Computed values

With r2SCAN+D3(BJ)+SOC, we obtain for Cu2CdSnSe3S (Cm, monoclinic) an E_form of -0.46 eV per atom. Calculations on Fe3Co4Ga (P4/mmm, tetragonal) with r2SCAN yield an E_form of -0.26 eV per atom. Calculations on sodium hexafluoroniobate (NaNbF6) (Fm-3m, cubic) with N12 yield an E_form of -3.21 eV per atom. With PBEsol, we obtain for GaHCl (I4/mmm, tetragonal) an E_form of -0.42 eV per atom. Calculations on HfPt2Ni (I4/mmm, tetragonal) with r2SCAN yield an E_form of -0.91 eV per atom. Calculations on ordered AgInTe0.5Se1.5 (C2, monoclinic) with SevenNet-0 (machine-learned potential) yield an E_form of -0.40 eV per atom. With MACE-MPA-0 (machine-learned potential), we obtain for BaSrScAsO6 (F-43m, cubic) an E_form of -2.74 eV per atom. With PBEsol, we obtain for YRh2PtB (P4/mmm, tetragonal) an E_form of -0.85 eV per atom. With PBEsol, we obtain for MgHg2Se2Te (Cmc21, orthorhombic) an E_form of -0.50 eV per atom. With HSE06, we obtain for YIn2S3 (P-3m1, trigonal) an E_form of -1.11 eV per atom. With PBEsol+SOC, we obtain for FrTl2NbS4 (I-42m, tetragonal) (remark: doubtful: it includes the strain energy of another functional's geometry) an E_form of -0.77 eV per atom. With PET-OMat-S (machine-learned potential), we obtain for CoCu (Pm-3m) an E_form of 0.26 eV per atom. Calculations on Cu3BiSe4 (I-42m, tetragonal) with r2SCAN yield an E_form of -0.23 eV per atom. Calculations on Ga4AlAs3N2 (C2) with r2SCAN yield an E_form of -0.45 eV per atom. Calculations on La2PdZn (Amm2, orthorhombic) with PBEsol yield an E_form of -0.49 eV per atom. Calculations on Mo2Ge (P-3m1) with PBEsol yield an E_form of 0.09 eV per atom. With rVV10, we obtain for LaH2I (P-3m1) an E_form of -1.12 eV per atom. With PBEsol+D3(BJ), we obtain for SrO4Br2 (Ccce) (remark: doubtful: it relaxed to a cell whose proportions differ from the given one's by over 8%) an E_form of -1.18 eV per atom. Calculations on LaInO3 (R-3c) with PBEsol yield an E_form of -2.57 eV per atom. Calculations on AgAl3Bi2Te2 (P-4m2, tetragonal) with PET-MAD-S 1.6 (machine-learned potential) yield an E_form of -0.21 eV per atom. Calculations on Mg2ZnCd3Se3Te3 (Cm, monoclinic) with r2SCAN yield an E_form of -0.84 eV per atom. Calculations on ScCu4In (F-43m, cubic) with PET-OMAD-S (machine-learned potential) yield an E_form of -0.29 eV per atom. With HSE06, we obtain for Sr4SnPbO8 (C2/m, monoclinic) (remark: doubtful: it includes the strain energy of another functional's geometry) an E_form of -2.22 eV per atom. Calculations on LaAgZn2 (R-3m, rhombohedral) with WC (remark: doubtful: it includes the strain energy of another functional's geometry) yield an E_form of -0.24 eV per atom.